## BaRhIrSn2(100) surface in I-4m2, 8.9 Å thin film
rMS-RPBEl results
work function: 3.6 eV

## InGa3(100) surface in I4/mmm, 10.2 Å thin film
HSE06 results
work function: 4.1 eV

## ThCr2Si2-type SrRh2As2(100) surface, 6.0 Å thin film
MGGAC results
work function: 4.2 eV

## MgOsO4(010) surface in Cmmm, 16.2 Å thin film
r2SCAN results
work function: 6.0 eV